{"formula": "HfO2", "sg": "Pca21", "case": "La on Hf's site next to Ta on Hf's site, charge -3, spin 1/2, about C1 symmetry, nucleus: Ta with 6 O at 2.00 to 2.39 Å and 1 Hf at 2.93 Å, part of the defect and with the most spin", "xc": "DD-PBE0 on HSE06 geometries", "remark": "transition-metal guests' couplings missed their lab check; the electron may be partly the host's own; the orbital term is left out, and may be large; the isotropic part lacks core polarization", "anisotropic hf constant b(¹⁸¹Ta) (defined by A∥ = a + 2b) [MHz]": 44.9}